First-principles data

When rhombohedral F$_{3}$Na$_{3}$O$_{3}$W [#146] is calculated with DFT (PBEsol), the lowest zone-center optical phonon frequency (negative if imaginary) is 123.7 cm⁻¹, the mean high-frequency relative permittivity is 2.489, the isotropically averaged refractive index n(λ → ∞) is 1.578 and the Δn (n$_{e}$ − n$_{o}$) is -0.084.

When cubic Co$_{4}$RhTa [#216] is calculated with DFT (PBEsol), the lowest zone-center optical phonon frequency (negative if imaginary) is 104.6 cm⁻¹.

We ran HSE06 hybrid DFT on SrNiSi [P4/nmm] and found that its lowest zone-center optical phonon frequency (negative if imaginary) is 76.70 cm⁻¹.

When orthorhombic titanium orthosilicate [#65] is calculated with vdW-DF3-opt1, the lowest zone-center optical phonon frequency (negative if imaginary) is 103.4 cm⁻¹.

When tetragonal SnVZr [#139] is calculated with PET-MAD-S 1.6 (machine-learned potential), the lowest zone-center optical phonon frequency (negative if imaginary) is 87.20 cm⁻¹.

We ran DFT (PBEsol) on ScInS2 [P63/mmc] and found that its lowest zone-center optical phonon frequency (negative if imaginary) is 37.08 cm⁻¹.

When Co4Ni [Immm] (-1.2% biaxial strain in the (100) plane) is calculated with r2SCAN meta-GGA, the lowest zone-center optical phonon frequency (negative if imaginary) is 126.1 cm⁻¹.

We ran SG4 on tetragonal IrPtSn$_{4}$ [#123] and found that its lowest zone-center optical phonon frequency (negative if imaginary) is 88.69 cm⁻¹.

When orthorhombic strontium peroxide [#71] is calculated with DFT (PBEsol), the lowest zone-center optical phonon frequency (negative if imaginary) is 183.7 cm⁻¹.

We ran r2SCAN meta-GGA on tetragonal ordered Ga$_{0.2}$Al$_{0.8}$P$_{0.4}$As$_{0.6}$ [#119] and found that its lowest zone-center optical phonon frequency (negative if imaginary) is 78.53 cm⁻¹, its mean high-frequency relative permittivity is 8.279 and its isotropically averaged refractive index n(λ → ∞) is 2.877.

We ran BEEF-vdW on trigonal BaHfO$_{8}$V$_{2}$ [#164] and found that its lowest zone-center optical phonon frequency (negative if imaginary) is 19.14 cm⁻¹.

When tetragonal InRh$_{2}$Zn [#123] is calculated with PET-OMat-S (machine-learned potential), the lowest zone-center optical phonon frequency (negative if imaginary) is 123.1 cm⁻¹.